According to r2SCAN-D4/SMD//B3LYP-D4, Si–Si bond rupture in aqueous medium with F⁻ as the etching species (silicon represented by the cluster SiHF2–SiH3) (3 additional explicit water molecules, 1 M etchant, associative mechanism) (remark: this method missed its lab check) has a Gibbs free energy of the reactant complex relative to the separated reactants at 25 °C of 28.5 kJ/mol, a G(TS1) − G(separated reactants) for Si–F formation at 25 °C of 28.8 kJ/mol, a ΔG for forming the first intermediate, an adduct, from the separate reactants at 25 °C of -13.3 kJ/mol, a ΔG of TS2 vs. separated reactants (Si–O formation, 25 °C) of 15.5 kJ/mol, a relative Gibbs energy of the adduct INT2 (25 °C, separated reactants as zero) of 11.8 kJ/mol and a Gibbs energy of the third transition state relative to the separated reactants (Si-Si breaks, 25 °C) of 48.1 kJ/mol.

At the DFT-HSE06 level, interstitial F next to interstitial H in InGaZnO4 in P2/m (Ga and Zn ordered in rows, charge +1, spin 1/2, about C1 symmetry) (remark: a lower, rearranged state exists) shows a total fluorine spin population of 0.01 electrons, a total gallium spin population of -0.02 electrons, a total hydrogen spin population of 0.00 electrons, a total indium spin population of 0.00 electrons, a total oxygen spin population of 1.00 electrons and a total zinc spin population of 0.01 electrons.

At the DFT-HSE06 level, complex of one oxygen vacancy and 2 fluorine atoms near the a-Al2O3/a-InGaZnO4 interface (1.5 Å into the a-InGaZnO4 from interface 1) (remark: one site in one model; shallow levels aren't counted) shows a stable defect charge from VBM to CBM of amorphous InGaZnO4 of 0.00 e.

At the r2SCAN+rVV10 level, a Si atom (in SiH3; bonded to 3 H, and to Si of the surface) of reacted Si2H6 (split into SiH3 (on Si) and H4OSi (with OH from the slab, with no bond to the surface)) on Si(100)-(2×1), with one OH and one H on each dimer, and every OH on the same side of the row (coverage 0.85 per nm²) (remark: other products may be lower) shows a minimum bond distance r_min(Si–H) of 1.48 Å, a longest Si–H bond of 1.50 Å, a d(Si–Si) to the surface of 2.34 Å and a z − z(top heavy atom of the adsorbate-free surface) of 0.7 Å.

At the DFT-r2SCAN level, an additional potassium atom in the amorphous Ga2O3 matrix (charge q = +1, average of all cells) (remark: a learned potential made the glass) shows a Bader charge of potassium (K) at the beginning of the diffusion hop of 0.85 e, a M_tot at the migration IS of 0 μ_B, a NN distance of K (initial state, IS, of the migration path) of 2.54 Å and an initial-state strain energy of the glass matrix for migration of 0.45 eV.

According to rev-vdW-DF2, CpH adsorbed on Si-terminated IrSi(011) (axes b < a < c) (remark: this method missed its lab check on binding energies) has a ΔG of adsorption at 200 °C and a pressure of 10 Pa, harmonic adsorbate model of -0.44 eV, a ΔG of adsorption at 300 °C and a pressure of 10 Pa, harmonic adsorbate model of -0.15 eV and a ΔG of adsorption at 400 °C and a pressure of 10 Pa, harmonic adsorbate model of 0.14 eV.

At the HSE06 on r2SCAN geometries level, an O atom (bonded to 1 In and 3 Zn at 1.92 to 2.13 Å) (the lower in coupling of 2 such) in amorphous indium zinc oxide with an atomic In:Zn ratio of 1:5 (defect-free, melt-quenched sample 2) (remark: such values missed their lab check; a learned potential made the glass; the sign means little, as η is near 1) shows a ¹⁷O C_Q of -1.41 MHz.

At the PBEsol + Landauer transport level, the fcc Cu Σ9 (221)[1-10] symmetrical tilt grain boundary containing W (substitutional at Cu site, 1.3 solute atoms/nm²) (remark: the same calculation in r2SCAN missed its lab check on pure metals' clean boundaries; may not be converged) shows an added area-specific resistance vs. the undoped boundary of 0.368 fΩ m², an area-normalized resistance of 0.615 fΩ m², a mean electron reflection probability of 41.2 % and a Landauer–Büttiker conductance per unit area of 0.6703 ×10¹⁵ S/m².

At the transition-state theory on optB88-vdW//r2SCAN+rVV10 level, the reaction N-H* + Ti(NMe2)4 → N-Ti(NMe2)3* + HNMe2 (Ti(NMe2)4 = tetrakis(dimethylamido)titanium) on amorphous Si3N4 with 4.3 NH2 and 4.3 NH per nm² (1.16 nm² cell, gas at 10 Pa) (remark: r2SCAN+rVV10 missed its lab check on sticking probabilities; its edge-sharing tetrahedra may be unusually reactive; one patch of a glass that a learned potential made; the slab has a lower form) shows a log10 of net reaction events per site per second at 150 °C, disregarding competing reactions of 3.1, a log10 of net reaction events per site per second at 250 °C, disregarding competing reactions of 1.8, a log10 of net reaction events per site per second at 350 °C, disregarding competing reactions of 0.9 and a log10 of net reaction events per site per second at 450 °C, disregarding competing reactions of 0.2.

According to RPBE//r2SCAN+rVV10, the etch step *CoBr + *Br → CoBr2(g) (the Co is an adatom, and takes Br from the terrace) on Co(0001) with 4.8 Br per nm² on its terrace (0.84 nm² cell) (remark: not checked against measurements; the open-shell product is less sure) has a maximum energy climb along the path through desorption, from any state to a later one of 1.64 eV.

At the r2SCAN ΔSCF on r2SCAN+rVV10 geometries level, a B atom (bonded to 3 F, and to O of the surface) of intact adsorbed BF3 on OH-terminated α-cristobalite SiO2(101) bearing 4.9 single Si–OH groups per square nanometer (0.61 nm⁻² coverage) (remark: its lab check passed, but had no case like this) shows a BE(B 1s) relative to E_vac of the surface prior to adsorption (single-line experimental calibration) of 200.70 eV.

At the r2SCAN+rVV10 level, w-Al0.75Sc0.25N:B with B at 8.33% of cation sites ((0001) film under +1% biaxial strain, one quasirandom Al32Sc12B4N48 supercell, lowest of the unconstrained polarization-reversal paths found, 48 f.u. reversed) (remark: not checked against measurements) shows a transition-state energy for polarization switching, relative to the initial polar state of 51.2 meV per formula unit.

According to HSE06 (relaxed in HSE06), O vacancy in amorphous In–Ga–Zn–O with a cation ratio In:Ga:Zn of 1:4:1 (mean over samples, Fermi level at the conduction band minimum, against ½O2) (remark: a learned potential made the glass; not checked against measurements) has a formation plus migration energy for long-range diffusion, from the lowest-energy site, charge state +2 of 4.40 eV.

According to ωB97M-V//ωB97X-D3(BJ), the gas-phase addition of H2O to iridium mono(acetylacetonate) affording IrH(acac)(OH) (acac: acetylacetonate) (remark: this method missed its lab check on transition metals' reaction enthalpies) has a H(products) − H(reactants) at 298 K of -177.9 kJ/mol, a ΔG_rxn (100 °C, 1 bar) of -124.4 kJ/mol, a ΔG_rxn (200 °C, 1 bar) of -109.6 kJ/mol, a ΔG_rxn (300 °C, 1 bar) of -95.0 kJ/mol and a ΔG_rxn (400 °C, 1 bar) of -80.6 kJ/mol.

At the HSE06 on r2SCAN geometries level, an O atom (bonded to 2 In and 1 Ga; 3.43 Å from the defect) at an O vacancy (charge +2; the missing O was bonded to 1 In, 1 Ga and 2 Zn; nearest metals Zn at 1.7 Å, In at 2.3 Å, Ga at 2.5 Å, Zn at 3.1 Å and Zn at 3.3 Å) in amorphous In-Ga-Zn oxide (In:Ga:Zn = 1:1:2) (remark: such values missed their lab check; a learned potential made the glass; includes a lasting rearrangement of the glass) shows a ¹⁷O C_Q of 5.84 MHz.

At the r2SCAN on r2SCAN+rVV10 geometries level, an N atom (bonded to 3 C and Al) of gaseous (ethyldimethylamine)trihydridoaluminium (AlH3(NEtMe2)) (isolated-molecule calculation) shows a net Bader charge of the nitrogen atom in the ground state of -1.24 e and a Bader atomic charge q(N) in the core-hole final state, hole charge counted of -1.20 e.

According to DD-PBE0 on HSE06 geometries, a vacancy on the Si sublattice (V_Si) in zircon (ZrSiO4) (charge -3, spin 1/2, about Cs symmetry, nucleus: Zr with 8 O at 2.06 to 2.27 Å, 2.06 Å from the atom with the most spin) (remark: this charge is never the stable one; the sign means little, as η is near 1) has a C_Q(⁹¹Zr) of 26.8 MHz.

According to DFT-HSE06, O vacancy with added H near the amorphous HfO2/amorphous InGa3Zn2O8 interface (0.7 Å into the a-InGa3Zn2O8 from interface 1) (remark: one site in one model; the passivant doesn't stay bonded at the defect; its depth differs with its charge) has a M_tot (spin) for charge state +3 of 0.00 μ_B, a nearest-neighbour distance of the H atom (H–O), q = +3 of 0.971 Å and an IAO partial charge on H (charge state +3) of 0.38 e.

According to scalar-relativistic r2SCAN, a two-atom system of uncharged Mn and Mo in free space (lowest-energy electronic solution found) has an E(next) − E(lowest) for the electron configurations found at R = 0.35 Å of 0.15 eV, an E(next) − E(lowest) for the electron configurations found at R = 0.5 Å of 0.15 eV, an E(next) − E(lowest) for the electron configurations found at R = 0.6 Å of 0.09 eV, an E(next) − E(lowest) for the electron configurations found at R = 0.7 Å of 0.42 eV, an E(next) − E(lowest) for the electron configurations found at R = 0.8 Å of 0.38 eV and an E(next) − E(lowest) for the electron configurations found at R = 0.9 Å of 0.40 eV.

According to HSE06 on r2SCAN geometries, an O atom (bonded to 4 In at 2.15 to 2.21 Å) in amorphous indium zinc oxide with an atomic In:Zn ratio of 2:1 (defect-free, melt-quenched sample 2) (remark: such values missed their lab check; a learned potential made the glass) has a ¹⁷O C_Q of 2.05 MHz.

According to DFT-HSE06, a C-on-O substitution (C_O) in monoclinic Ga2O3 (O site type: 3 × Ga at mean 1.91 Å, spin polarization 1 μB at q = +3 and 0 μB at q = +2, metastable minimum used for q = +3) (remark: it has rearranged away from the named sites; one charge is never the lowest (negative U)) has a ΔQ in the one-dimensional configuration coordinate diagram (+3/+2) of 2.93 amu^½ Å and a largest shift in atomic position between the relaxed +3 and +2 charge states of 0.18 Å.

At the r2SCAN-D4//ωB97X-D3(BJ) level, the gas-phase dissociation ZrEt4 → ZrEt3 + C2H5 (remark: not checked against measurements) shows a bond dissociation energy (BDE) at 0 K of 2.70 eV.

According to PBEsol on r2SCAN+rVV10 geometries, perovskite-type SrTiO3 in which yttrium replaces 1 of the titanium atoms and fluorine replaces 1 of the oxygen atoms in 4 formula units (zero-stress geometry in P1, lowest-energy atomic arrangement found, axes chosen so that a_pc ≤ b_pc ≤ c_pc) (remark: not checked against measurements) has a mean Sr Born charge Z* parallel to a of 2.46 e, a mean Sr BEC along b of 2.57 e, a mean Born effective charge Z*_cc of Sr of 2.55 e, a mean Ti Born charge Z* parallel to a of 6.36 e, a mean Ti BEC along b of 5.39 e and a mean Born effective charge Z*_cc of Ti of 5.50 e.

At the B2GP-PLYP-D3(BJ)//ωB97X-D3(BJ) level, the gas-phase dissociative electron attachment e⁻ + InClI2 → InClI + I⁻ (remark: not checked against measurements) shows a thermochemical onset at 0 K of -0.32 eV.

According to DFT-PBEsol, vacancy-compensated Be-substituted B1-AlN (dopant cation fraction 12.5%, 4.17% of N sites empty) (zero external stress, random alloy modelled by one Al42Be6N46 SQS) (remark: the same calculation in r2SCAN+rVV10 missed its lab check) has an energy relative to the wurtzite phase of 235.7 meV per formula unit.

At the PBE0-D3(BJ) level, the gas-phase reaction Si(NMe2)4 + HF → SiF(NMe2)3 + HNMe2 (remark: not checked against measurements) shows a molar enthalpy of reaction, Δ_rH_m, at 298 K of -86.7 kJ/mol and an entropy change of the reaction at 298 K and 1 bar of 54 J/(mol K).

At the r2SCAN+rVV10 level, La- and Nb-codoped o-ZrO2 (Pca2₁), La at 6.25% and Nb at 6.25% of the cation sublattice (stress-free, one Zr28La2Nb2O64 SQS, homogeneous ferroelectric reversal, oxygen shifting across the cation planes via the Pbcm phase) shows an average displacement of the anions with respect to the cations of 0.718 Å and an average dynamical charge per anion along the switching path of -2.02 e.

According to r2SCAN+rVV10//rev-vdW-DF2, *SiBr2I → *SiBrI + *Br on C54-TiSi2(111) (Si-terminated) (remark: the same calculation in rev-vdW-DF2 missed its lab check) has an intrinsic activation energy of the surface step, from the adsorbed reactant of 0.18 eV.

At the DFT-r2SCAN level, Zr_Al–V_Al defect complex in Al-Zr compound Al3Zr in Pm-3m (remark: not checked against measurements) shows an E_b (Al vacancy and Zr on Al's site, > 0 is attractive) of -0.06 eV.

At the DFT-PBEsol level, zinc- and hafnium-codoped wurtzite GaN, with 25% and 25% of cation sites occupied, respectively (stress-free, single Ga24Zn12Hf12N48 special quasirandom structure, collective polarization reversal through the hexagonal-BN-like intermediate) (remark: not checked against measurements) shows a transition-state energy for polarization switching, relative to the initial polar state of 178.4 meV per formula unit, an energy difference between the reversed and initial states at fixed dopant positions of -4.2 meV per formula unit and a spontaneous polarization P_s (half the switched charge along c) of 115.8 μC/cm2.

At the harmonic transition-state theory on r2SCAN+rVV10//rev-vdW-DF2 level, the elementary step Ru(CH2CHCHCH2)(CO)3* + O* → Ru(CH2CHCHCH)(CO)3* + OH* on Ru(0001) (remark: the same calculation in rev-vdW-DF2 missed its lab check on barriers; a much lower path may exist) shows a log10 of the forward rate constant in site⁻¹ s⁻¹ at 200 °C and unit coverages of -15.2, a log10 of the forward rate constant in site⁻¹ s⁻¹ at 300 °C and unit coverages of -10.1, a log10 of the forward rate constant in site⁻¹ s⁻¹ at 400 °C and unit coverages of -6.5 and a log10 k_b (s⁻¹ per site, unit coverages) at 300 °C of -6.9.

According to PBEsol ΔSCF on r2SCAN+rVV10 geometries, a Si atom (in C8H21N2Si; bonded to H and 2 N, and to Co of the surface) of reacted SiH2(NHtBu)2 (split into C8H21N2Si (on Co and Si) and H (on Co and Si)) on pristine CoSi2(111) terminated by a complete Si–Co–Si triple layer (0.91 nm⁻² coverage) (remark: not checked against measurements; other products may be lower) has a core-level Si 2p3/2 binding-energy shift (relative to Si bonded to 2 H and 2 N in gaseous SiH2(NHtBu)2, after adding the adsorbate-free surface's work function) of -0.67 eV.